## Ti₃Pt₄Zn₂ [C2/m]
DFT (r2SCAN) results
mean Bader basin volume V_Bader of Ti: 9.5 Å3
mean Bader basin volume V_Bader of Pt: 21.4 Å3
mean Bader basin volume V_Bader of Zn: 13.3 Å3

## Ho₂OsB₆ [Pbam]
DFT (r2SCAN) results
mean Bader basin volume V_Bader of Ho: 13.0 Å3
mean Bader basin volume V_Bader of Os: 15.9 Å3
mean Bader basin volume V_Bader of B: 8.8 Å3

## Mg₂VF₆ [P4₂/mnm]
r²SCAN+U results
mean Bader basin volume V_Bader of Mg: 4.5 Å3
mean Bader basin volume V_Bader of V: 10.4 Å3
mean Bader basin volume V_Bader of F: 13.9 Å3

## C₆H₆Cl₂HgN₂O [P1̄]
r²SCAN+rVV10 results
mean Bader basin volume V_Bader of Hg: 20.5 Å3
mean Bader basin volume V_Bader of C: 10.1 Å3
mean Bader basin volume V_Bader of O: 16.5 Å3
mean Bader basin volume V_Bader of N: 12.5 Å3
mean Bader basin volume V_Bader of H: 5.2 Å3
mean Bader basin volume V_Bader of Cl: 30.2 Å3

## CeSe2I2 [C2/m]
r²SCAN+rVV10 results
mean Bader basin volume V_Bader of Ce: 19.5 Å3
mean Bader basin volume V_Bader of Se: 33.2 Å3
mean Bader basin volume V_Bader of I: 46.0 Å3

## Rh₄GaSb [Cmcm]
DFT (r2SCAN) results
mean Bader basin volume V_Bader of Rh: 15.5 Å3
mean Bader basin volume V_Bader of Ga: 11.2 Å3
mean Bader basin volume V_Bader of Sb: 15.8 Å3

## Y₆RhTe₅ [C2/m]
r²SCAN+rVV10 results
mean Bader basin volume V_Bader of Y: 17.0 Å3
mean Bader basin volume V_Bader of Rh: 37.4 Å3
mean Bader basin volume V_Bader of Te: 41.5 Å3

## La₂Pd₄AuAl₃ [P4̄m2]
DFT (r2SCAN) results
mean Bader basin volume V_Bader of La: 21.9 Å3
mean Bader basin volume V_Bader of Pd: 25.3 Å3
mean Bader basin volume V_Bader of Au: 23.8 Å3
mean Bader basin volume V_Bader of Al: 10.3 Å3